{"formula": "amorphous In-Zn-O with In:Zn = 5:1", "case": "In atom (bonded to 6 O; 2.74 Å from the defect) at an O vacancy holding one H (charge +1; as H on metal; the missing O was bonded to 4 In; nearest metals In at 2.0 Å, In at 2.4 Å, In at 2.5 Å, In at 2.7 Å and Zn at 3.1 Å)", "xc": "LAK on r²SCAN geometries", "remark": "such values missed their lab check, which had only other elements; a learned potential made the glass", "¹¹⁵In quadrupolar coupling constant C_Q [MHz]": 260}
{"formula": "amorphous In-Ga oxide (In:Ga = 3:1)", "case": "In atom (bonded to 6 O; 3.45 Å from the defect) at an O vacancy holding one H (charge -1; as H on metal; the missing O was bonded to 3 In and 1 Ga; nearest metals In at 1.9 Å, In at 2.0 Å, Ga at 2.1 Å, In at 2.7 Å and Ga at 3.7 Å)", "xc": "HSE06 on r²SCAN geometries", "remark": "such values missed their lab check, which had only other elements; a learned potential made the glass; it may ionize in a larger cell; metals trap two of the electrons, and in HSE06 such forms are almost never as stable as charge +1; the sign means little, as η is near 1", "¹¹⁵In quadrupolar coupling constant C_Q [MHz]": -93}
{"formula": "amorphous In-Ga oxide (In:Ga = 2:1)", "case": "In atom (bonded to 6 O; 3.24 Å from the defect) at an O vacancy holding one H (charge +1; as H on metal; the missing O was bonded to 2 In and 1 Ga; nearest metals In at 1.9 Å, Ga at 2.0 Å, In at 2.5 Å, In at 3.4 Å and In at 3.4 Å)", "xc": "r2SCAN", "remark": "such values missed their lab check, which had only other elements; a learned potential made the glass", "¹¹⁵In quadrupolar coupling constant C_Q [MHz]": -56, "ηQ": 0.71}
{"formula": "amorphous In₂O₃ (a-In₂O₃)", "case": "In atom (bonded to 6 O at 2.11 to 2.59 Å), sample 5, generated by quenching, no defect introduced", "xc": "r²SCAN with semicore states", "remark": "such values missed their lab check, which had only other elements; a learned potential made the glass", "¹¹⁵In quadrupolar coupling constant C_Q [MHz]": -237}